Calculated properties

BN (boron nitride) [F$\bar{4}$3m], C$_{\mathrm{B}}$–H$_{\mathrm{i}}$ pair, charge 0, C3v symmetry, local vibrational mode: the 2nd highest of 2, a bend or wag of H across its bonds to C and N, 2-fold degenerate; DFT (r2SCAN); harmonic vibrational frequency shift on substituting ¹³C for the defect's ¹²C -1.2 cm^-1